formula, symmetry, case, functional, remark, result
3R-WS2, R3m, "2D sheet, number of layers: 3", HSE06@PBE, doubtful, conduction band minimum below the vacuum level 3.56 eV
Al1 Ga2 N2 P1, Cm, -, DFT-PBE, -, unit cell dimension a 12.80 Å; b-axis length 3.398 Å; unit-cell edge length c 8.145 Å; lattice parameter β (conventional cell) 106.1 degrees
Mo2AsP3, Cm, -, optB88-vdW, doubtful: it includes the strain energy of another functional's geometry, heat of formation -0.36 eV atom⁻¹
breithauptite (NiSb), P63/mmc, "Ge substituting for Sb, 1 in 16", PET-OMAD-S (machine-learned potential), -, energy of substitution 0.12 eV
α-Ga4GeO8, -, "neutral oxygen vacancy defect (next to 4 Ga), 26-atom host supercell, chemical potentials taken from the elemental phases", DFT (LDA), doubtful: it includes the strain energy of another functional's geometry, defect formation energy 5.06 eV
Al1 As1 In1 Sb1(11-20), P3m1, slab thickness = 13.0 Å, PET-OMAD-S (machine-learned potential), -, surface energy per unit area 0.50 J/m^2
Hf1 S1 Se1, P3m1, "gallium at the hafnium position (site 1 of 2), 1 out of 8", vdW-DF-cx, doubtful: it includes the strain energy of another functional's geometry, energy of substitution 4.00 eV
Ag2 Ga1 In1 Te4, I-4, "cadmium at the gallium position, 1 out of 4", DFT (LDA), -, unit cell dimension a 6.308 Å; unit-cell edge length c 12.35 Å; average distance from the dopant site to its 4 nearest neighbors 2.755 Å; volume change per atom 0.699 %